DFT results

An O atom (bonded to 1 In and 2 Ga; 3.45 Å from the defect) at interstitial H (charge -1; as a hydroxyl; nearest metals Zn at 2.4 Å, Zn at 2.5 Å, Zn at 2.6 Å, In at 3.3 Å and Ga at 3.4 Å) in amorphous InGaZnO4 with a low mass density of 5.53 g cm⁻³ was studied in LAK on r2SCAN geometries (remark: such values missed their lab check; a learned potential made the glass; it may ionize in a larger cell; metals trap two of the electrons, and in HSE06 such forms are almost never as stable as charge +1; includes a lasting rearrangement of the glass; the sign means little, as η is near 1), where its quadrupole coupling C_Q of ¹⁷O equals 4.15 MHz.